Relaxed structures from a DFT study of an ordered monolayer of the carboxylic acid C9H18O2 (R-COOH → RCOO* + H*, R = octyl, H* on a surface anion) on bare tetragonal SrTiO3(001), SrO-ended

They can include metastable forms, forms that only their symmetry keeps from distorting, and reference structures, such as a clean host or a free molecule. Many lattices were held, and may come from another functional. Learned potentials proposed many of the starting structures, and made any amorphous part.

A slab (27 C, 54 H, 34 O, 12 Sr and 8 Ti atoms), relaxed in rev-vdW-DF2 with the first 20 atoms held:
135
Lattice="5.5023 0 0 0 11.0046 0 0 0 42" pbc="T T F"
O 5.495 0.001 1
O 2.754 2.752 1
O 5.495 5.503 1
O 2.754 8.255 1
Sr 2.751 0.003 1.193
Sr 5.499 2.754 1.193
Sr 2.751 5.505 1.193
Sr 5.499 8.256 1.193
Ti 5.501 0.002 2.918
O 1.31 1.441 2.95
Ti 2.749 2.753 2.918
Ti 5.501 5.505 2.918
O 1.31 6.943 2.95
Ti 2.749 8.256 2.918
O 4.061 1.313 2.957
O 4.188 4.064 2.958
O 1.437 4.192 2.951
O 4.061 6.816 2.957
O 4.188 9.567 2.958
O 1.437 9.694 2.951
O 2.683 2.733 4.892
O 0.086 5.569 4.931
Sr 2.728 0.04 4.998
Sr 0.031 2.746 4.959
Sr 2.745 5.457 4.979
Sr 5.491 8.24 4.998
O 2.655 8.305 5.002
O 0.079 10.938 4.982
O 4.275 4.025 6.693
O 4.035 1.247 6.8
O 3.984 6.77 6.823
Ti 5.481 0.043 6.881
Ti 5.476 5.523 6.864
Ti 2.754 8.249 6.918
O 1.273 1.471 6.995
Ti 2.786 2.84 6.963
O 1.488 4.263 6.958
O 4.225 9.507 6.956
O 1.206 7.015 7.058
O 1.472 9.742 7.183
O 3.022 2.806 8.764
Sr 2.693 0.225 8.921
Sr 0.038 2.783 8.908
O 5.225 5.288 8.854
Sr 0.028 8.361 8.923
O 5.191 0.192 8.988
O 2.919 7.983 8.993
Sr 2.666 5.458 9.285
H 0.004 5.777 9.686
H 2.906 8.569 9.794
H 0.079 10.925 9.854
O 1.502 1.609 10.799
O 1.059 9.739 10.763
O 1.47 3.841 10.911
O 0.55 6.729 10.867
C 2.051 2.721 11.122
O 3.268 9.777 11.059
H 4.058 3.465 11.288
O 3.981 6.002 11.372
C 2.082 9.884 11.521
H 3.883 1.708 11.64
C 5.096 6.49 11.71
C 3.422 2.704 11.776
H 1.436 0.268 12.956
C 1.869 10.254 12.975
C 5.291 6.879 13.159
H 1.936 7.211 13.202
H 5.042 7.959 13.199
C 3.381 3.064 13.265
H 5.469 3.624 13.334
H 3.924 10.805 13.328
H 2.981 4.089 13.361
H 1.076 9.602 13.383
H 1.444 5.594 13.702
H 4.515 6.361 13.747
H 5.156 1.953 13.821
H 2.683 2.391 13.797
C 1.169 6.662 13.777
H 3.517 9.168 13.828
C 3.137 10.205 13.82
C 4.767 2.988 13.907
C 1.151 7.101 15.244
H 2.603 0.725 15.269
H 0.843 8.165 15.297
C 2.953 10.679 15.261
C 4.756 3.413 15.375
H 4.415 4.465 15.442
H 1.365 3.865 15.518
H 3.269 7.494 15.485
H 5.048 0.132 15.555
H 0.358 6.538 15.776
H 2.157 10.09 15.756
H 4.002 2.814 15.924
H 0.94 2.226 16.028
H 2.773 5.865 15.966
C 2.467 6.929 15.998
C 0.606 3.282 16.073
H 4.582 9.512 16.073
C 4.248 10.568 16.07
C 4.129 0.055 17.512
H 3.816 1.117 17.512
C 0.581 3.743 17.531
C 2.375 7.388 17.454
H 2.079 8.455 17.479
H 0.271 4.805 17.573
H 2.7 4.135 17.68
H 4.498 7.721 17.721
H 0.731 0.472 17.79
H 1.557 6.837 17.959
H 3.319 10.505 18.025
H 5.305 3.178 18.084
H 2.226 2.516 18.2
C 1.925 3.58 18.24
C 3.67 7.205 18.245
H 3.942 6.132 18.26
H 0.242 9.857 18.304
C 5.427 10.919 18.307
C 1.906 4.053 19.693
C 3.584 7.723 19.682
H 3.336 8.801 19.662
C 5.322 0.403 19.752
H 4.991 1.459 19.755
H 1.638 5.12 19.757
H 1.938 0.85 20.033
H 0.225 8.001 19.981
H 2.889 3.926 20.176
H 2.743 7.227 20.199
H 1.166 3.488 20.285
H 4.528 10.84 20.273
C 1.135 0.272 20.519
H 5.113 6.431 20.547
C 4.873 7.506 20.472
H 1.464 10.224 20.561
H 4.798 7.906 21.496
H 1.042 0.634 21.555

A slab (27 C, 54 H, 34 O, 12 Sr and 8 Ti atoms), relaxed in rev-vdW-DF2 with the first 20 atoms held:
135
Lattice="5.5023 0 0 0 11.0046 0 0 0 42" pbc="T T F"
O 5.495 0.001 1
O 2.754 2.752 1
O 5.495 5.503 1
O 2.754 8.255 1
Sr 2.751 0.003 1.193
Sr 5.499 2.754 1.193
Sr 2.751 5.505 1.193
Sr 5.499 8.256 1.193
Ti 5.501 0.002 2.918
O 1.31 1.441 2.95
Ti 2.749 2.753 2.918
Ti 5.501 5.505 2.918
O 1.31 6.943 2.95
Ti 2.749 8.256 2.918
O 4.061 1.313 2.957
O 4.188 4.064 2.958
O 1.437 4.192 2.951
O 4.061 6.816 2.957
O 4.188 9.567 2.958
O 1.437 9.694 2.951
O 5.475 0.026 4.939
O 5.497 5.463 4.94
O 2.737 8.249 4.927
Sr 2.753 0.004 4.95
O 2.79 2.772 4.989
Sr 5.496 2.81 5.013
Sr 2.754 5.507 5.01
Sr 5.496 8.219 4.974
O 1.543 1.201 6.832
Ti 2.742 8.281 6.828
Ti 0.004 0.071 6.862
Ti 2.721 2.781 6.916
O 1.518 6.768 6.947
O 4.225 6.994 6.86
O 1.264 9.486 6.87
O 4.019 9.741 6.868
O 4.288 1.492 7.036
O 1.226 3.968 6.984
Ti 5.483 5.521 7.038
O 3.946 4.23 7.077
Sr 5.487 8.257 8.808
Sr 2.752 10.973 8.82
O 5.493 5.63 8.863
O 2.898 8.385 8.928
O 0.155 10.771 8.895
O 2.497 2.478 8.951
Sr 2.704 5.626 9.018
Sr 0.056 3.105 9.348
H 5.45 0.315 9.707
H 2.935 2.923 9.716
H 2.602 8.06 9.838
O 3.717 4.03 10.821
O 5.109 1.259 10.98
O 2.151 7.086 11.027
O 1.516 4.123 11.156
O 3.234 0.051 11.258
O 0.277 8.311 11.271
C 2.691 3.999 11.61
C 4.319 0.531 11.698
C 1.208 7.597 11.746
C 4.732 0.186 13.115
H 1.307 0.781 13.13
C 2.928 3.776 13.084
H 5.015 4.352 13.134
H 4.98 10.112 13.084
H 3.139 2.694 13.202
C 1.282 7.363 13.237
H 1.493 6.295 13.415
H 3.348 8.002 13.361
H 3.898 5.665 13.523
H 0.19 2.067 13.595
H 1.984 3.968 13.619
H 3.829 0.261 13.749
C 0.387 0.985 13.708
C 4.085 4.586 13.682
H 0.307 7.605 13.689
H 2.179 9.289 13.671
C 2.39 8.221 13.868
C 0.59 0.647 15.188
C 4.24 4.296 15.178
H 4.445 3.217 15.322
H 0.819 10.573 15.294
H 2.652 1.292 15.382
H 0.802 4.924 15.382
C 2.51 7.972 15.37
H 2.711 6.897 15.546
H 4.57 8.613 15.566
H 5.136 0.801 15.729
H 3.273 4.484 15.687
H 5.128 6.194 15.729
H 1.465 2.546 15.752
C 1.679 1.466 15.881
C 5.329 5.114 15.871
H 1.535 8.177 15.856
H 3.387 9.882 15.896
C 3.593 8.805 16.052
C 1.81 1.152 17.372
C 5.445 4.809 17.365
H 2.022 0.073 17.505
H 0.15 3.73 17.505
C 3.704 8.517 17.549
H 3.866 1.791 17.594
H 1.999 5.448 17.59
H 3.902 7.437 17.699
H 0.262 9.139 17.781
H 0.833 1.327 17.866
H 2.681 3.052 17.941
H 4.466 4.991 17.851
H 0.814 6.708 17.94
H 2.724 8.71 18.029
C 2.887 1.972 18.081
C 1.02 5.629 18.076
H 4.588 10.413 18.107
C 4.783 9.333 18.257
C 3.002 1.665 19.574
C 1.136 5.318 19.57
H 3.206 0.587 19.709
H 1.341 4.239 19.702
H 5.071 2.314 19.811
H 3.207 5.961 19.81
C 4.88 9.036 19.755
H 5.08 7.958 19.898
H 1.447 9.679 20.009
H 2.025 1.848 20.06
H 0.159 5.5 20.057
H 3.874 3.566 20.195
H 2.014 7.219 20.189
H 3.899 9.226 20.229
C 4.084 2.487 20.272
C 2.219 6.139 20.268
H 0.25 10.94 20.368
C 0.455 9.861 20.457
H 4.164 2.234 21.341
H 2.295 5.888 21.338
H 0.523 9.618 21.53

A slab (27 C, 54 H, 34 O, 12 Sr and 8 Ti atoms), relaxed in rev-vdW-DF2 with the first 20 atoms held:
135
Lattice="5.5023 0 0 0 11.0046 0 0 0 42" pbc="T T F"
O 5.495 0.001 1
O 2.754 2.752 1
O 5.495 5.503 1
O 2.754 8.255 1
Sr 2.751 0.003 1.193
Sr 5.499 2.754 1.193
Sr 2.751 5.505 1.193
Sr 5.499 8.256 1.193
Ti 5.501 0.002 2.918
O 1.31 1.441 2.95
Ti 2.749 2.753 2.918
Ti 5.501 5.505 2.918
O 1.31 6.943 2.95
Ti 2.749 8.256 2.918
O 4.061 1.313 2.957
O 4.188 4.064 2.958
O 1.437 4.192 2.951
O 4.061 6.816 2.957
O 4.188 9.567 2.958
O 1.437 9.694 2.951
Sr 2.754 0.004 4.943
O 5.476 0.038 4.942
O 5.499 5.471 4.935
O 2.734 8.244 4.927
O 2.801 2.756 4.986
Sr 5.491 2.804 5.009
Sr 2.75 5.509 5.01
Sr 5.499 8.223 4.975
O 1.557 1.197 6.825
Ti 2.752 8.287 6.827
Ti 0.012 0.066 6.866
Ti 2.712 2.786 6.911
O 4.236 7.004 6.856
O 1.276 9.488 6.869
O 4.03 9.75 6.852
O 1.22 3.968 6.955
Ti 5.475 5.518 7.031
O 1.524 6.77 6.977
O 4.306 1.498 7.086
O 3.934 4.235 7.053
Sr 2.779 0.002 8.806
Sr 0.008 8.224 8.832
O 2.453 2.51 8.945
O 5.456 5.587 8.851
O 2.974 8.408 8.926
O 0.215 10.742 8.906
Sr 2.681 5.641 9.027
Sr 0.006 3.085 9.333
H 5.428 0.259 9.706
H 2.895 2.929 9.72
H 2.574 8.157 9.806
O 3.676 4.073 10.835
O 1.746 7.165 10.826
O 4.771 1.222 10.859
O 1.469 4.086 11.168
O 2.938 0.005 11.304
O 5.347 8.236 11.35
C 2.649 3.998 11.619
C 4.05 0.496 11.654
C 0.869 7.575 11.687
C 4.568 0.166 13.039
H 1.137 0.79 12.974
H 4.84 10.097 12.985
C 2.89 3.776 13.092
H 4.97 4.372 13.129
C 1.127 7.279 13.143
H 3.109 2.696 13.21
H 1.419 6.221 13.242
H 3.177 8 13.165
H 0.02 2.067 13.472
H 3.843 5.673 13.526
H 1.977 9.24 13.533
C 0.234 0.987 13.58
H 1.945 3.959 13.629
H 3.701 0.21 13.722
C 4.041 4.596 13.683
H 0.19 7.433 13.703
C 2.235 8.18 13.715
C 0.485 0.651 15.055
H 0.732 10.579 15.149
H 2.542 1.324 15.217
C 4.207 4.307 15.176
C 2.42 7.93 15.211
H 4.419 3.229 15.317
H 0.766 4.952 15.358
H 2.657 6.86 15.377
H 4.468 8.625 15.366
H 5.041 0.784 15.619
H 1.345 2.557 15.621
C 1.575 1.48 15.733
H 3.244 4.489 15.693
H 5.086 6.208 15.728
H 1.455 8.102 15.73
H 3.259 9.86 15.724
C 5.298 5.129 15.86
C 3.496 8.789 15.872
C 1.733 1.149 17.218
H 1.955 0.07 17.333
C 5.433 4.816 17.35
H 3.79 1.794 17.43
C 3.636 8.498 17.366
H 0.143 3.737 17.48
H 3.853 7.421 17.509
H 1.987 5.46 17.556
H 0.188 9.146 17.575
H 0.763 1.308 17.73
H 2.603 3.045 17.802
H 4.459 4.991 17.848
C 2.815 1.965 17.926
H 0.802 6.715 17.921
H 2.661 8.673 17.862
H 4.502 10.404 17.92
C 1.013 5.635 18.053
C 4.713 9.326 18.064
C 2.941 1.639 19.415
H 3.148 0.56 19.534
C 1.144 5.319 19.544
C 4.832 9.023 19.558
H 5.011 2.289 19.651
H 1.355 4.241 19.669
H 5.041 7.945 19.694
H 3.213 5.978 19.761
H 1.395 9.686 19.785
H 1.967 1.814 19.91
H 0.171 5.495 20.041
H 3.855 9.202 20.046
C 4.026 2.453 20.119
H 3.815 3.533 20.06
C 2.23 6.144 20.234
H 2.014 7.223 20.164
H 0.191 10.929 20.179
C 0.409 9.851 20.252
H 4.112 2.184 21.184
H 2.323 5.886 21.301
H 0.498 9.596 21.32

A slab (27 C, 54 H, 34 O, 12 Sr and 8 Ti atoms), relaxed in rev-vdW-DF2 with the first 20 atoms held:
135
Lattice="5.5023 0 0 0 11.0046 0 0 0 42" pbc="T T F"
O 5.495 0.001 1
O 2.754 2.752 1
O 5.495 5.503 1
O 2.754 8.255 1
Sr 2.751 0.003 1.193
Sr 5.499 2.754 1.193
Sr 2.751 5.505 1.193
Sr 5.499 8.256 1.193
Ti 5.501 0.002 2.918
O 1.31 1.441 2.95
Ti 2.749 2.753 2.918
Ti 5.501 5.505 2.918
O 1.31 6.943 2.95
Ti 2.749 8.256 2.918
O 4.061 1.313 2.957
O 4.188 4.064 2.958
O 1.437 4.192 2.951
O 4.061 6.816 2.957
O 4.188 9.567 2.958
O 1.437 9.694 2.951
O 0.058 5.485 4.895
O 2.665 8.311 4.93
O 0.099 0.059 4.998
O 2.662 2.678 4.987
Sr 0.014 2.799 5.006
Sr 2.718 5.511 4.964
Sr 0.012 8.203 4.976
Sr 2.776 10.987 4.998
O 3.977 6.775 6.701
O 4.191 4.006 6.815
O 4.29 9.513 6.802
Ti 2.759 2.791 6.874
Ti 2.796 8.3 6.872
Ti 0.024 11.001 6.916
O 4.02 1.26 6.968
O 1.454 4.218 6.981
Ti 5.468 5.598 6.967
O 1.258 7.021 6.97
O 1.58 9.788 7.049
O 1.258 1.489 7.203
O 5.231 5.557 8.777
Sr 0.017 2.997 8.933
Sr 2.715 5.542 8.877
O 3.038 8.042 8.851
Sr 2.81 0.208 9.002
O 2.993 2.932 9.004
O 5.294 10.672 8.958
Sr 0.113 8.166 9.253
H 0.167 0.224 9.678
H 2.787 8.562 9.677
H 2.625 2.799 9.905
O 1.25 1.36 10.665
O 1.249 4.32 10.836
O 1.383 6.553 10.874
O 2.311 9.517 10.863
O 4.572 1.634 11.046
C 0.784 5.464 11.178
O 4.368 8.761 11.38
C 0.258 1.509 11.48
H 4.308 4.74 11.626
C 3.263 9.269 11.71
H 4.533 6.519 11.808
C 4.996 5.534 11.976
C 0.51 1.503 12.968
H 2.667 1.788 13.014
H 1.746 3.279 13.092
C 3.016 9.676 13.149
H 2.867 10.771 13.121
H 0.573 0.436 13.26
H 5.11 1.907 13.456
C 1.761 2.238 13.458
C 5.225 5.347 13.489
H 2.045 9.249 13.461
H 5.106 9.472 13.604
H 5.405 4.281 13.71
H 1.83 5.831 13.67
H 0.762 7.234 13.74
H 4.28 5.61 14
C 0.861 6.185 14.074
C 4.141 9.326 14.121
H 4.098 8.251 14.379
C 1.814 2.212 14.987
H 4.108 0.24 15.102
H 3.944 2.524 15.25
H 2.99 4.011 15.247
H 1.83 1.161 15.337
H 0.873 2.643 15.384
C 4.106 10.176 15.39
C 2.991 2.964 15.604
C 0.882 6.119 15.602
H 0.725 10.032 15.772
H 0.894 5.06 15.925
H 3.007 6.412 15.894
H 2.062 7.907 15.908
H 3.154 10.011 15.933
H 5.436 6.539 15.991
C 2.055 6.854 16.248
C 5.278 9.919 16.334
H 5.253 8.869 16.683
C 2.962 2.941 17.133
H 5.371 0.902 17.172
H 4.167 4.714 17.437
H 2.942 1.889 17.479
H 5.085 3.206 17.455
H 2.012 3.393 17.482
C 5.291 10.863 17.536
C 4.135 3.666 17.79
C 2.014 6.813 17.776
H 1.886 10.594 17.984
H 1.983 5.76 18.115
H 4.134 7.059 18.114
H 1.066 7.269 18.126
H 3.225 8.573 18.091
H 4.32 10.798 18.065
C 3.188 7.527 18.445
C 0.919 10.588 18.526
H 0.807 9.566 18.937
H 1.106 1.607 19.245
C 4.077 3.642 19.319
C 0.983 0.594 19.671
H 4.028 2.593 19.662
H 0.712 3.863 19.691
H 3.133 4.114 19.652
H 5.325 5.401 19.668
C 5.264 4.345 19.976
C 3.109 7.505 19.971
H 3.088 0.284 20.148
H 0.015 0.603 20.206
H 2.185 7.993 20.324
H 3.103 6.471 20.354
H 3.962 8.03 20.432
C 2.112 0.314 20.661
H 5.194 4.319 21.076
H 1.973 10.345 21.158
H 2.168 1.088 21.442

A slab (9 C, 18 H, 16 O, 6 Sr and 4 Ti atoms), relaxed in rev-vdW-DF2 with the first 10 atoms held:
53
Lattice="5.5023 0 0 0 5.5023 0 0 0 42" pbc="T T F"
O 5.495 0.001 1
O 2.754 2.752 1
Sr 2.751 0.003 1.193
Sr 5.499 2.754 1.193
Ti 5.501 0.002 2.918
O 1.31 1.441 2.95
Ti 2.749 2.753 2.918
O 4.061 1.313 2.957
O 4.188 4.064 2.958
O 1.437 4.192 2.951
O 2.734 2.825 4.932
Sr 0.014 2.775 4.983
O 5.497 5.404 4.957
Sr 2.759 5.501 4.963
Ti 5.477 0.055 6.833
O 1.476 1.235 6.814
O 4.263 1.481 6.807
Ti 2.724 2.758 7.016
O 1.24 4.032 7.093
O 4.034 4.255 7.063
Sr 2.676 0.03 8.825
O 2.792 2.479 8.81
Sr 5.429 2.89 8.987
O 0.006 0.377 9.054
H 5.372 5.442 9.919
O 1.609 4.1 10.757
O 3.855 4.218 10.773
C 2.749 3.677 11.145
H 1.264 1.179 11.46
H 3.654 1.858 11.823
C 2.829 2.529 12.133
C 1.545 1.74 12.374
H 0.717 2.441 12.58
H 0.239 4.786 12.932
H 3.171 2.979 13.086
H 2.574 0.095 13.327
C 1.709 0.756 13.533
C 0.479 5.397 13.823
H 5.103 0.548 13.996
H 1.976 1.327 14.444
H 4.856 2.894 14.486
H 1.603 3.887 14.889
C 0.69 4.497 15.043
C 5.02 3.567 15.349
H 4.091 4.162 15.456
H 0.896 5.128 15.93
H 3.9 1.08 16.052
H 0.656 2.136 16.499
C 5.225 2.722 16.607
C 4.057 1.778 16.891
H 3.12 2.341 17.034
H 5.383 3.393 17.472
H 4.229 1.176 17.798

A slab (9 C, 18 H, 16 O, 6 Sr and 4 Ti atoms), relaxed in rev-vdW-DF2 with the first 10 atoms held:
53
Lattice="5.5023 0 0 0 5.5023 0 0 0 42" pbc="T T F"
O 5.495 0.001 1
O 2.754 2.752 1
Sr 2.751 0.003 1.193
Sr 5.499 2.754 1.193
Ti 5.501 0.002 2.918
O 1.31 1.441 2.95
Ti 2.749 2.753 2.918
O 4.061 1.313 2.957
O 4.188 4.064 2.958
O 1.437 4.192 2.951
O 0.035 0.039 4.931
Sr 2.747 0.003 4.973
O 2.712 2.706 4.953
Sr 0.001 2.75 4.976
Ti 2.763 2.75 6.84
O 4.063 4.166 6.836
O 4.166 1.441 6.941
O 1.339 4.066 6.927
O 1.449 1.346 7.049
Ti 0.005 5.495 7.015
O 5.411 5.413 8.85
Sr 2.786 5.46 8.832
Sr 0.002 2.768 8.853
O 2.906 2.968 9.014
H 2.637 2.433 9.817
O 2.175 1.171 10.871
O 0.347 2.407 11.29
C 1.194 1.53 11.631
H 5.337 4.736 12.186
H 4.421 0.528 12.992
C 1.064 0.848 12.974
C 5.342 5.423 13.052
H 1.981 0.268 13.163
H 4.199 2.928 13.638
H 0.983 1.628 13.753
C 5.369 4.606 14.344
H 0.821 4.044 14.386
C 4.214 3.617 14.505
H 3.251 4.163 14.483
H 3.162 1.101 15.197
H 5.385 5.292 15.213
H 5.286 2.281 15.825
C 4.32 2.823 15.809
C 3.185 1.825 16.033
H 2.214 2.358 16.001
H 4.358 3.528 16.663
H 2.126 4.823 16.753
H 4.266 0.534 17.388
C 3.295 1.064 17.355
C 2.158 0.064 17.568
H 1.182 0.575 17.587
H 3.316 1.79 18.19
H 2.268 5.018 18.517

A slab (9 C, 18 H, 16 O, 6 Sr and 4 Ti atoms), relaxed in rev-vdW-DF2 with the first 10 atoms held:
53
Lattice="5.5023 0 0 0 5.5023 0 0 0 42" pbc="T T F"
O 5.495 0.001 1
O 2.754 2.752 1
Sr 2.751 0.003 1.193
Sr 5.499 2.754 1.193
Ti 5.501 0.002 2.918
O 1.31 1.441 2.95
Ti 2.749 2.753 2.918
O 4.061 1.313 2.957
O 4.188 4.064 2.958
O 1.437 4.192 2.951
O 2.718 2.788 4.93
Sr 2.747 0.002 4.974
Sr 5.502 2.756 4.975
O 0.036 5.457 4.953
Ti 5.49 0.006 6.841
O 4.174 1.397 6.838
O 1.392 1.332 6.918
O 4.1 4.177 6.94
Ti 2.742 2.753 7.009
O 1.316 4.11 7.041
Sr 2.752 0.034 8.826
O 2.838 2.655 8.842
Sr 5.459 2.717 8.834
O 5.362 0.21 9.021
H 0.128 5.206 9.844
O 0.647 3.891 10.868
O 2.532 5.056 11.218
C 1.804 4.04 11.428
H 2.666 2.142 11.556
C 2.305 2.898 12.283
H 1.445 2.421 12.779
H 4.164 3.878 12.776
H 4.62 1.463 12.948
C 3.421 3.229 13.27
C 4.102 1.963 13.792
H 3.34 1.236 14.134
H 3.004 3.81 14.115
H 0.9 0.561 14.432
H 0.313 3.005 14.62
C 5.1 2.215 14.921
C 0.366 0.954 15.321
H 5.149 0.163 15.61
H 4.565 2.621 15.804
H 2.655 5.018 15.937
H 2.09 1.957 16.163
C 1.367 1.169 16.455
C 2.128 5.399 16.832
H 1.404 4.613 17.114
H 0.838 1.558 17.347
H 3.876 0.876 17.696
C 3.133 0.107 17.964
H 3.681 4.682 18.198
H 2.627 0.44 18.885
